Calculated properties

DFT-PBEsol run on K2CdGeS4 in I-42m, element: Cd finished: change of ¹¹³Cd's mean shielding with volume = 10.75 ppm per %, maximum ¹¹³Cd CSA span = 59 ppm